When F-decorated O vacancy near the interface of amorphous ZrO2 on amorphous SiO2 (0.3 Å from interface 1 on the amorphous ZrO2 side) is calculated with r2SCAN meta-GGA (remark: one site in one model; the glass itself may hold the carrier; the same calculation in HSE06 missed its lab check), the (+1/0) charge transition level above the a-ZrO2 VBM is 3.88 eV. We ran HSE06 hybrid DFT on O interstitial near the amorphous ZrO2/amorphous Al2O3 interface (interface 1, 5.3 Å into a-ZrO2, charge +2: bonded to 1 O + 2 Zr, charge -2: bonded to 3 Zr) (remark: one site in one model; the glass itself may hold the carrier; the defect moves or rebonds away from this site; this method missed its lab check) and found that its (+2/+1) charge transition level above the a-ZrO2 VBM is 0.72 eV, its Ec − E(+2/+1), amorphous ZrO2 is 4.35 eV, its (+2/+1) charge transition level above the a-Al2O3 VBM is 0.74 eV and its Ec − E(+2/+1), amorphous Al2O3 is 4.70 eV.